Calculated properties

formula	symmetry	case	functional	minimum distance between the two molybdenum atoms [Å]
MoGe$_{5}$N$_{8}$	No. 53	far pair	r2SCAN	5.108
Ta5MoIr6	Amm2	far pair	r2SCAN	4.465
Ta2Nb5MoAsP7	Cm	close pair	r2SCAN	3.211